formula  case  functional  lattice parameter along the a axis [Å]  c-axis lattice parameter [Å]  average distance from the dopant site to its 3 nearest neighbors [Å]  ΔV/V (per-atom volumes) [%]
rutile-type ruthenium dioxide  P_{O}, 1 in 16  r2SCAN  4.567  3.124  2.137  4.450